formula, space group, case, functional, remark, result
Ni3O4, "Cmmm, #65", "neutral vacant nickel site (Vac_Ni) (site 2 of 2), 28-atom cell", DFT-r2SCAN, -, "near-Fermi-level density of states (DOS, window half-width ≈ 0.4 eV) 0.250 states/eV per atom; spin polarization P close to the Fermi level 73.80 %; M_tot per cell 12 Bohr magnetons; largest local spin magnetic moment μ_spin 1.548 Bohr magnetons"
Mo3S7TaTe, "P3m1, #156", "neutral tantalum-on-molybdenum antisite defect (Ta_Mo) (site 3 of 3), 36-atom cell", rVV10, -, "near-Fermi-level density of states (DOS, window half-width ≈ 0.4 eV) 0.371 states/eV per atom"
AlB2-type ytterbium diboride, -, "neutral vacant ytterbium site (Vac_Yb), 54-atom cell", DFT-PBEsol, "doubtful: the average over energy may be far from the value at the Fermi level itself, and can even change the other way", "near-Fermi-level density of states (DOS, window half-width ≈ 0.4 eV) 2.845 states/eV per atom"
Fe2Mg, "P63/mmc, #194", "neutral vacant iron site (Vac_Fe) (site 2 of 2), 36-atom cell", DFT-PBEsol, -, "near-Fermi-level density of states (DOS, window half-width ≈ 0.4 eV) 1.006 states/eV per atom; spin polarization P close to the Fermi level -10.93 %; M_tot per cell 37.81 Bohr magnetons; largest local spin magnetic moment μ_spin 2.041 Bohr magnetons"
Mg3Si2, "P4/mbm, #127", -, TM, -, "near-Fermi-level density of states (DOS, window half-width ≈ 0.4 eV) 0.278 states/eV per atom"
Ni3In, P63/mmc, "Si substituting for In, 1 in 6", DFT-PBEsol, -, "near-Fermi-level density of states (DOS, window half-width ≈ 0.4 eV) 1.170 states/eV per atom; spin polarization P close to the Fermi level -11.52 %; largest local spin magnetic moment μ_spin 0.116 Bohr magnetons"
Sr2Mg4Sn3Bi, P-4m2, "neutral Sn vacancy (5-fold site), 30-atom cell", DFT-HSE06, doubtful, "near-Fermi-level density of states (DOS, window half-width ≈ 0.4 eV) 0.257 states/eV per atom"
Zr6CoIn2, P-62m, "Mg substituting for In, 25% Mg", DFT-HSE06, -, "near-Fermi-level density of states (DOS, window half-width ≈ 0.4 eV) 0.854 states/eV per atom"